DFT results

Crystal  Symmetry  Theory  Result
C16H16O2S  P-1  r²SCAN+rVV10  compression modulus 14 GPa
Zr₈Co₃Zn  C222, orthorhombic  DFT (r2SCAN)  free-carrier plasma frequency 2.13 eV; √⟨v_F²⟩ 1.72 ×10⁵ m/s; ρλ 20.4 ×10⁻¹⁶ Ω m²; ħω_p,min 2.01 eV; largest intraband plasma frequency 2.32 eV; ρλ product along the best axis 17.6 ×10⁻¹⁶ Ω m²
RbLiPb2Br6  R3  r²SCAN shifted to the HSE06 gap+SOC  static refractive index n(0) 2.09; high-frequency relative permittivity 4.35; optical constant n at 589 nm 2.25; Δn (long-wavelength limit) 0.004; Δn at 589 nm 0.000; absorption threshold for vertical transitions at α = 1 μm⁻¹ 2.54 eV
AgPdMoO5  C2/c  DFT (r2SCAN)  average Bader charge of Ag 0.88 e; average Bader charge of Pd 1.19 e; average Bader charge of Mo 2.70 e; average Bader charge of O -0.95 e
Ti₃V₂Al₃  Immm, orthorhombic  DFT (r2SCAN)  NN Ti–V separation 2.62 Å; NN V–Al separation 2.66 Å; NN Ti–Al separation 2.72 Å
SrBr₂·6H₂O  P321, trigonal  r²SCAN+rVV10  occupation n_2p per O atom 5.0; mean energy of the filled oxygen 2p states measured from the valence band edge -4.31 eV; occupation n_1s per H atom 0.4; mean energy of the filled hydrogen 1s states measured from the valence band edge -7.09 eV; occupation n_4p per Br atom 5.6; mean energy of the filled bromine 4p states measured from the valence band edge -0.77 eV
ScMnGa₂  Cmcm, orthorhombic  DFT (r2SCAN)  formation energy from the elements -0.49 eV/atom
Sc₂ZrAu₆  C2/m, monoclinic  DFT (r2SCAN)  worst-axis ρ0λ 38.0 ×10⁻¹⁶ Ω m²
C₁₀H₁₀O₁₂Zn₂  P2₁/c, monoclinic  r²SCAN+rVV10  occupation n_3d per Zn atom 10; mean energy of the filled zinc 3d states measured from the valence band edge -4.03 eV; occupation n_1s per H atom 0.4; mean energy of the filled hydrogen 1s states measured from the valence band edge -6.89 eV; occupation n_2p per C atom 2.4; mean energy of the filled carbon 2p states measured from the valence band edge -5.00 eV
BaMgS₂  P2₁/c, monoclinic  r²SCAN+rVV10  average volume per atom 25.3 Å³ per atom
Na₅Ga₃F₁₄  P2₁/c, monoclinic  DFT (r2SCAN)  formation energy from the elements -3.00 eV/atom
UHfS4  Imma  r²SCAN+rVV10  U 6d projected DOS at the Fermi level (states/eV per U atom) 0.088; U 5f projected DOS at the Fermi level (states/eV per U atom) 0.75; Hf 5d projected DOS at the Fermi level (states/eV per Hf atom) 0.25; S 3p projected DOS at the Fermi level (states/eV per S atom) 0.017